With r2SCAN, we obtain for ZrHfSi (No. 46) a DOS at E$_F$ of 0.42 per eV per atom. Calculations on Mo$_2$C (No. 60) with r2SCAN yield an elastic modulus c$_{44}$ of 148 GPa, an elastic modulus c$_{55}$ of 172 GPa and an elastic modulus c$_{66}$ of 187 GPa. Calculations on MnAgTlCl$_5$ (No. 2) with r²SCAN+U+rVV10 yield a cell volume per atom of 24.5 Å³ per atom. With r²SCAN+U, we obtain for Mn$_2$Ca$_2$Si$_3$O$_{12}$ (No. 142) a formation energy from the elements of -2.78 eV per atom. With r²SCAN shifted to the HSE06 gap, we obtain for CaPtV2O8 (P-3m1) an index of refraction at 589 nm for light polarized perpendicular to the c-axis of 2.27 and a c-axis refractive index at 589 nm of 2.24. Calculations on C11H9ClN2O2 (P-1) with r²SCAN+rVV10 yield an elastic modulus c$_{11}$ of 21.2 GPa, an elastic modulus c$_{12}$ of 12.0 GPa, an elastic modulus c$_{13}$ of 9.4 GPa, an elastic modulus c$_{22}$ of 25.3 GPa, an elastic modulus c$_{23}$ of 10.8 GPa and an elastic modulus c$_{33}$ of 16.4 GPa. Calculations on Cu$_3$La$_5$ (No. 123) with r2SCAN yield a La 5d projected DOS at the Fermi level (states/eV per La atom) of 1.05, a La 4f projected DOS at the Fermi level (states/eV per La atom) of 0.12 and a Cu 3d projected DOS at the Fermi level (states/eV per Cu atom) of 0.13. With r2SCAN, we obtain for Pd$_4$TaMg (No. 12) an ε″ (interband, 3 eV) of 18 and an ε″ (interband, 5 eV) of 7.1.